Calculated properties

Formula, Space group, System, Functional, Remark, Result
triclinic K2(NO2)(NO3), P1, -, r²SCAN+rVV10, -, ρ 2.24 g/cc; E_hull (compound itself excluded from the hull) 26 meV per atom; cohesive energy per atom 3.91 eV/atom
BeTe, F-43m, -, r²SCAN+rVV10, -, (001) surface energy (lowest-energy termination) 0.698 J m-2
rhombohedral YCl, R-3m, -, DFT-r2SCAN, -, volume 28.8 Å³ per atom
trigonal Ba7Ru16VO48, P31m, -, DFT-r2SCAN, -, volume 14.9 Å³ per atom
Y3Ni5Al19, Cmcm, -, "r²SCAN, from the Fermi surface", -, mean plasma energy ħω_p 2.75 eV
orthorhombic MgTi3N4, Cmmm, -, DFT-r2SCAN, -, modulus of rigidity (G) 199 GPa; modulus of elasticity in tension 477 GPa
CuZr3(P2O7)4, P1, -, DFT-r2SCAN, -, modulus of rigidity (G) 39 GPa; modulus of elasticity in tension 83 GPa
hexagonal Zr5BSb3, P63/mcm, (10-10) face, "BEEF-vdW, on RPBE's structures", -, adsorption energy ΔE_H calculated with the BEEF-vdW functional -0.76 eV; adsorption energy ΔE_ads of OH calculated with the BEEF-vdW functional -2.02 eV; ΔΔE_ads(H − OH) from DFT with BEEF-vdW 1.26 eV
orthorhombic Zr2Zn3Al, Pmm2, (010) face, DFT-r2SCAN, -, surface energy γ 1.85 J m-2
Pd2Te, Pnma, -, RPBE, +0.00 eV on another face, RPBE-calculated hydrogen adsorption energy ΔE_H* 0.23 eV
monoclinic UBr3F, C2/m, -, r²SCAN+rVV10, -, interlayer sliding barrier 5.79 meV/Å^2; sliding energy barrier (higher value if there are two interlayer gaps) 5.79 meV/Å^2
monoclinic MgSbF5, P21/c, -, DFT-HSE06, -, formation energy from the elements -2.90 eV/atom
monoclinic Nb5C2, C2/c, dilute limit of H doping, DFT-r2SCAN, -, enthalpy of solution of H substituting for C -0.06 eV; C-site substitutional solution enthalpy of H at solute saturation 0.55 eV; volume change per H atom substituting for C -2.3 Å³
rhombohedral Mn3WO6, R-3, (11-20) face, r²SCAN+U, -, surface energy γ 0.90 J m-2
monoclinic HgGeSe, P21/m, -, r²SCAN+rVV10, -, incompressibility 29 GPa
fcc Ni, -, -, r²SCAN+rVV10, -, formation energy from the elements 0.00 eV/atom